Computed values

Q: What does DFT (r2SCAN) give for tetragonal Cu2AtI in I-42d, #122?
A: The magnetic moment is 0.00 μB/atom.

Task: estimate the DFT (r2SCAN) result for hexagonal Zr2Ge in P6_222, #180.
Answer: magnetic moment 0.00 μB/atom

Task: estimate the DFT (r2SCAN) result for MgZnS2 in I-42d.
Answer: magnetic moment 0.00 μB/atom

Q: What does r2SCAN+rVV10 give for tetragonal MgHgZn2Te4 in I-4, #82?
A: The magnetic moment is 0.00 μB/atom.

Q: What does DFT (r2SCAN) give for tetragonal Cr6C in P4/mmm, #123?
A: The magnetic moment is 0.23 μB/atom.

Task: estimate the DFT (r2SCAN) result for Fe7Ge in I4/mmm.
Answer: magnetic moment 2.32 μB/atom

Task: estimate the DFT (r2SCAN) result for hexagonal Th3SeS2 in P-6m2, #187 (remark: the magnetic order is undecided).
Answer: magnetic moment 0.06 μB/atom

Task: estimate the r2SCAN+rVV10 result for CsPbVSe4 in P21/c.
Answer: magnetic moment 0.00 μB/atom

Task: estimate the DFT (r2SCAN) result for MgMn4Ge3 in Amm2.
Answer: magnetic moment 0.00 μB/atom

Q: What does DFT (PBEsol) give for cubic Fe3ZnAl4 in Im-3m, #229?
A: The magnetic moment is 0.00 μB/atom.

Q: What does DFT (r2SCAN) give for trigonal ThFe4Si in P3m1, #156?
A: The magnetic moment is 0.00 μB/atom.

Task: estimate the r2SCAN+rVV10 result for La2WO5(O2) in P212121.
Answer: magnetic moment 0.00 μB/atom

Q: What does DFT (r2SCAN) give for trigonal Ta2PtSn3 in P-3m1, #164?
A: The magnetic moment is 0.00 μB/atom.

Q: What does r2SCAN+U give for tetragonal TaVO4 in I4_1md, #109?
A: The magnetic moment is 0.33 μB/atom.

Q: What does DFT (r2SCAN) give for YMo2N3 in P63/mcm?
A: The magnetic moment is 0.00 μB/atom.

Q: What does r2SCAN+rVV10 give for Ti2Se5 in P-3m1?
A: The magnetic moment is 0.00 μB/atom.

Task: estimate the DFT (r2SCAN) result for tetragonal CrTiO4 in I4_1md, #109.
Answer: magnetic moment 0.33 μB/atom

Q: What does DFT (r2SCAN) give for tetragonal SLAO (SrLaAlO4) in I4mm, #107?
A: The magnetic moment is 0.00 μB/atom.

Task: estimate the r2SCAN+U result for GeVF5 in C2/c (remark: the magnetic order is undecided).
Answer: magnetic moment 0.29 μB/atom

Task: estimate the DFT (r2SCAN) result for Pd6Cu2Au in P42/mnm.
Answer: magnetic moment 0.00 μB/atom

Task: estimate the DFT (r2SCAN) result for monoclinic Li2CuSiO4 in C2/c, #15.
Answer: magnetic moment 0.00 μB/atom

Q: What does DFT (r2SCAN) give for tetragonal CaScCF in P4/mmm, #123?
A: The magnetic moment is 0.00 μB/atom.

Task: estimate the r2SCANh result for orthorhombic Y3Si5ON9 in Pbcm, #57.
Answer: magnetic moment 0.00 μB/atom

Task: estimate the DFT (r2SCAN) result for Sr3TaO5 in R3.
Answer: magnetic moment 0.00 μB/atom

Task: estimate the DFT (r2SCAN) result for hexagonal HfZr2 in P6_3/mmc, #194.
Answer: magnetic moment 0.00 μB/atom

Q: What does DFT (r2SCAN) give for tetragonal indium monofluoride (InF) in P4/nmm, #129?
A: The magnetic moment is 0.00 μB/atom.

Q: What does HSE06+D3 give for monoclinic MnTiTe2 in P2_1/c, #14?
A: The magnetic moment is 0.00 μB/atom.

Q: What does DFT (r2SCAN) give for orthorhombic LiMnP in Pbam, #55?
A: The magnetic moment is 0.00 μB/atom.

Task: estimate the DFT (r2SCAN) result for monoclinic Pd4P in Pm, #6.
Answer: magnetic moment 0.00 μB/atom

Q: What does r2SCAN+U give for monoclinic RbCuCoO2 in P2_1, #4 (remark: the magnetic order is undecided)?
A: The magnetic moment is 0.07 μB/atom.

Q: What does hybrid DFT (HSE06) give for rhombohedral Ba2V3(PF6)F18 in R32, #155?
A: The magnetic moment is 0.00 μB/atom.

Task: estimate the DFT (r2SCAN) result for tetragonal Ti5Co2Pd13 in P4/m, #83.
Answer: magnetic moment 0.05 μB/atom